DFT results

compound, system, method, Wiberg bond index (WBI) for the Si-O bond to the departing group, q_IAO(central Si) [e], q_IAO(leaving O) [e], Wiberg bond index (WBI) for the incipient Si–O bond
first transition state in the aqueous cleavage of the Si-O bond of Si(C(CH3)3)(CH3)2-OSiH3 (a cluster model of a silylated oxide or low-k film) by OH⁻, "3 further explicit waters, etchant at 1 mol/L, associative path; at this point: Si-O forms", ωB97M-V/SMD//B3LYP-D4, 0.57, 1.49, -1.03, 0.21